Simulation summary

| compound | space group | system | method | formation energy from the elements [eV per atom] |
|---|---|---|---|---|
| N13Ta8 | Pmm2, No. 25 | without spin polarization | r2SCAN | -1.24 |
| Au3Ir10Ni5 | P-3m1, No. 164 | - | r2SCAN | 0.06 |